DFT results

* CsMo3O9 in P6/mmm: G0W0@r²SCAN quasiparticle band narrowing at the Fermi energy (G₀W₀ on top of r²SCAN) 0.00 %, occupied band width W_occ (G0W0 starting from r²SCAN) 1.08 eV, G0W0 quasiparticle weight at the Fermi level (r2SCAN starting point) 0.65